[hybrid DFT (HSE06)] Fe3Ni (P63/mmc) (remark: not the ground state): volume = 12.3 Å³ per atom
[WC] MoBaF6 (R-3m, no. 166): volume = 14.9 Å³ per atom